Calculated properties

Within ωB97M-V//ωB97X-D3(BJ), the gas-phase dissociative ionization e⁻ + Ga(tBu) → Ga⁺ + tBu + 2 e⁻ (remark: not checked against measurements) is found to have a 0 K thermochemical limit for the reaction of 8.04 eV.
the gas-phase dissociative electron attachment e⁻ + SeH(iPr) → SeH + iPr⁻ was studied in ωB97M-V//ωB97X-D3(BJ) (remark: not checked against measurements), where its 0 K thermochemical limit for the reaction equals 2.81 eV.
Within ωB97M-V//ωB97X-D3(BJ), the gas-phase EI fragmentation GaCl(NH3) + e⁻ → [Ga(NH3)]⁺ + Cl + 2e⁻ (remark: not checked against measurements) is found to have a 0 K thermochemical limit for the reaction of 9.74 eV.
Within PBE0-D3(BJ)//ωB97X-D3(BJ), the Br⁻ + NbO2⁺ ion-pair channel of gas-phase NbO2Br under electron impact (remark: not checked against measurements) is found to have a 0 K thermochemical limit for the reaction of 8.68 eV.
the gas-phase dissociative ionization e⁻ + SiFBrI2 → SiFBrI + I⁺ + 2 e⁻ was studied in PBE0-D3(BJ)//ωB97X-D3(BJ) (remark: not checked against measurements), where its 0 K thermochemical limit for the reaction equals 13.37 eV.
Within ωB97M-V//ωB97X-D3(BJ), the gas-phase EI fragmentation CHFCl2 + e⁻ → [CFCl2]⁺ + H + 2e⁻ is found to have a 0 K thermochemical limit for the reaction of 12.22 eV.
Within ωB97M-V//ωB97X-D3(BJ), the gas-phase EI fragmentation SiFBrI2 + e⁻ → [SiFI2]⁺ + Br + 2e⁻ (remark: not checked against measurements) is found to have a 0 K thermochemical limit for the reaction of 11.30 eV.
dissociative electron attachment to gas-phase GeHBr yielding Br⁻ and GeH was studied in r2SCAN-D4//ωB97X-D3(BJ) (remark: not checked against measurements), where its 0 K thermochemical limit for the reaction equals 0.21 eV.
the H⁻ + Se(CF3)⁺ ion-pair channel of gas-phase SeH(CF3) under electron impact was studied in r2SCAN-D4//ωB97X-D3(BJ) (remark: not checked against measurements), where its 0 K thermochemical limit for the reaction equals 12.46 eV.
the gas-phase ion-pair formation e⁻ + InH2(SMe) → InH(SMe)⁺ + H⁻ + e⁻ was studied in r2SCAN-D4//ωB97X-D3(BJ) (remark: not checked against measurements), where its 0 K thermochemical limit for the reaction equals 8.97 eV.
the gas-phase ion-pair formation e⁻ + GaHMe → GaMe⁺ + H⁻ + e⁻ was studied in r2SCAN-D4//ωB97X-D3(BJ) (remark: not checked against measurements), where its 0 K thermochemical limit for the reaction equals 8.80 eV.
the gas-phase dissociative ionization e⁻ + ZnH(OiPr) → ZnH⁺ + OiPr + 2 e⁻ was studied in PBE0-D3(BJ)//ωB97X-D3(BJ) (remark: not checked against measurements), where its 0 K thermochemical limit for the reaction equals 11.52 eV.
the gas-phase ion-pair formation e⁻ + TiCl2(OtBu) → TiCl(OtBu)⁺ + Cl⁻ + e⁻ was studied in PBE0-D3(BJ)//ωB97X-D3(BJ) (remark: not checked against measurements), where its 0 K thermochemical limit for the reaction equals 8.11 eV.
dissociative electron attachment to gas-phase ScCl2Br yielding Cl⁻ and ScClBr was studied in PBE0-D3(BJ)//ωB97X-D3(BJ) (remark: not checked against measurements), where its 0 K thermochemical limit for the reaction equals 1.64 eV.
dissociative electron attachment to gas-phase HfF2 yielding F⁻ and HfF was studied in CCSD(T)//ωB97X-D3(BJ) (remark: not checked against measurements; the spin-orbit correction may lower a closed shell slightly too much), where its 0 K thermochemical limit for the reaction equals 3.46 eV.
Within ωB97M-V//ωB97X-D3(BJ), the gas-phase dissociative ionization e⁻ + PhCOOH → C7H5O2⁺ (SMILES [O]C(=O)c1ccccc1) (rearranged) + H + 2 e⁻ (parent molecule: benzoic acid) is found to have a 0 K thermochemical limit for the reaction of 11.99 eV.
Within CCSD(T)//ωB97X-D3(BJ), the gas-phase dissociative ionization e⁻ + VMe → V⁺ + CH3 + 2 e⁻ (remark: not checked against measurements) is found to have a 0 K thermochemical limit for the reaction of 9.00 eV.
the gas-phase DEA reaction RhCl3 + e⁻ → RhCl2⁻ + Cl was studied in B2GP-PLYP-D3(BJ)//ωB97X-D3(BJ) (remark: not checked against measurements; a ground state's spin is unsure), where its 0 K thermochemical limit for the reaction equals -1.22 eV.
Within CCSD(T)//ωB97X-D3(BJ), the gas-phase dissociative electron attachment e⁻ + GeCl(OMe) → GeCl + OCH3⁻ (remark: not checked against measurements) is found to have a 0 K thermochemical limit for the reaction of 2.46 eV.
Within ωB97M-V//ωB97X-D3(BJ), the gas-phase dissociative ionization e⁻ + ZnEt2(NH3) → ZnEt(NH3)⁺ + C2H5 + 2 e⁻ (remark: not checked against measurements) is found to have a 0 K thermochemical limit for the reaction of 7.82 eV.
Within PBE0-D3(BJ)//ωB97X-D3(BJ), dissociative ionization of gaseous TaFCl4 into TaCl4 + F⁺ + 2 e⁻ by electron impact (remark: not checked against measurements) is found to have a 0 K thermochemical limit for the reaction of 22.67 eV.
Within r2SCAN-D4//ωB97X-D3(BJ), the gas-phase dissociative electron attachment e⁻ + Ni(EtCp)F → NiF⁻ + EtCp (remark: not checked against measurements; a ground state's spin is unsure) is found to have a 0 K thermochemical limit for the reaction of 2.22 eV.
the gas-phase ion-pair formation e⁻ + SiH2F(NsBu2) → SiH2(NsBu2)⁺ + F⁻ + e⁻ was studied in ωB97M-V//ωB97X-D3(BJ) (remark: not checked against measurements), where its 0 K thermochemical limit for the reaction equals 9.22 eV.
Within PBE0-D3(BJ)//ωB97X-D3(BJ), the gas-phase electron-impact dissociative ionization Ru(C2H4)(CO)4 + e⁻ → C2H4⁺ + Ru(CO)4 + 2e⁻ (remark: not checked against measurements) is found to have a 0 K thermochemical limit for the reaction of 11.45 eV.